- AlK2O6Ta in I4/mmm: PBEsol+SOC density of states within about 0.4 eV of the Fermi level 0.690 states/eV per atom
- AlCu3GaHf2Ni in P3m1, +2.25% biaxial strain in the (0001) plane, other dimensions held: OFR2 density of states within about 0.4 eV of the Fermi level 0.426 states/eV per atom